DFT results

[r2SCAN + defect scattering theory] Ru2Al3 in I4/mmm, Ti on Al's site, the 4e Al site (remark: not checked against measurements): residual resistivity in the dilute limit (averaged over directions) = 12.4 μΩ cm per at.%, residual resistivity in the dilute limit (along a) = 4.95 μΩ cm per at.%, residual resistivity in the dilute limit (along c) = 27.4 μΩ cm per at.%